Mn₃Ta₂Si (R3̄m); HSE06; magnetic moment per atom 1.4 Bohr magnetons per atom
MoSrO₄ (Cmcm); LDA (remark: doubtful: it includes the strain energy of another functional's geometry); E_form -2.8 eV atom⁻¹ [measured: MoSrO4 (I41/a): formation enthalpy = -2.67 eV/atom (298 K)]
RbHSe (P21/m); PET-OMAD-S (machine-learned potential); E_form -0.7 eV atom⁻¹
Zr2N2O (I4/mmm); r2SCAN; lowest optical phonon frequency at Γ (imaginary shown as negative) 168.1 cm⁻¹; ε∞ (isotropic average) 5.298; lattice thermal conductivity (κxx + κyy + κzz)/3 at 300 K 23.56 W/(m K); basal-plane (⊥ c) lattice thermal conductivity at T = 300 K 27.77 W/(m K); directionally averaged lattice thermal conductivity at 300 K without isotope scattering 23.91 W/(m K); isotropically averaged refractive index n(λ → ∞) 2.302